DFT results

MS2 run on wurtzite CdSe, under uniaxial strain of +3% in the [112̄0] direction, other dimensions fixed finished: calculated lowest direct bandgap = 0.981 eV; vs lab value: unstrained CdSe (hexagonal, P63mc): band gap = 1.74 eV